Simulation summary

* V2GaC in P63/mmc, +1.5% biaxial strain in the (0001) plane: MS-PBEl calculated bandgap 0.00 eV
* Ga2Se3 in I41md, +2.4% biaxial strain in the (001) plane, other dimensions held: GW (G0W0 from r²SCAN) calculated bandgap 3.13 eV [lab value: unstrained Ga2Se3 (phase not stated): band gap 2.0 eV]
* PdSnSb2 in Cmmm, No. 65: HSE calculated bandgap 0.00 eV
* RhIr2 in I4/mmm, No. 139, in the unit cell of RhCu2: HSEsol calculated bandgap 0.00 eV
* Rb5NaC2O6F2 in Pm: HISS+SOC calculated bandgap 5.74 eV
* CsRb3Na2P2 in P3m1, No. 156: GGA-PBEsol calculated bandgap 0.36 eV
* HfIrAg2 in P4/mmm: vdW-DF3-opt2 calculated bandgap 0.00 eV
* Ti2V3Ni in R-3m: TM calculated bandgap 0.00 eV
* BaMgAg2Si in I-4m2, No. 119: N12 calculated bandgap 0.00 eV
* YAgPb2S4 in P2/m, on the lattice of YAgSn2S4: RS-DDH calculated bandgap 1.57 eV
* HfZrWC2 in R3m, No. 160: HSEsol calculated bandgap 0.00 eV
* In2Ga2PSb3 in Cm, at 3 GPa: HSE calculated bandgap 0.94 eV
* YSeF in Pnma: GGA-PBEsol calculated bandgap 2.36 eV
* SiGe in P-3m1, No. 164, +1.5% (0001) biaxial strain: GGA-PBEsol calculated bandgap 0.00 eV [lab value: Si0.5Ge0.5 (alloy, amorphous): optical gap 1.45 eV (film, hydrogenated a-Si,Ge:H, about 50 at.% Ge, glow discharge, Tauc plot)]
* ε-Ag3Sn, +2% biaxial strain parallel to (001), zero out-of-plane strain: HSE calculated bandgap 0.00 eV [lab value: unstrained Ag3Sn (Pmmn): band gap 0 eV (a metal, no gap)]
* Rb3YI6 in R-3, No. 148: GGA-PBEsol calculated bandgap 3.48 eV